First-principles data

At the PET-OMat-S (machine-learned potential) level, Ni$_7$In$_3$ (space group C2/m) (remark: without LO-TO splitting) shows a highest optical phonon frequency at Γ of 248 cm^-1.

At the DFT-PBEsol level, neutral antisite tantalum on the cobalt sublattice (Ta$_{Co}$) in Ti$_2$Ta$_2$Co (space group I4/mmm) (25-atom cell, chemical potentials of the pure elements) shows an energy of formation of 1.03 eV.

At the r2SCAN+SOC level, Pt$_5$P$_2$ (space group C2/c) shows a N(E) within ~0.4 eV of E$_F$ of 0.398 states/eV per atom.

At the DFT-PBEsol level, CrCoNi2S4 (space group P-42m) shows a volume per atom of 16.6 Å³/atom.